Calculated properties

formula & space group & method & remark & ΔEf [eV atom⁻¹] \\
\hline
monoclinic Rb2CsKAg4S4 & C2/m, no. 12 & PET-OMat-S (machine-learned potential) & - & -0.65 \\
monoclinic TaNbW8Mo2 & Cm, no. 8 & rSCAN & doubtful: it includes the strain energy of another functional's geometry & -0.06 \\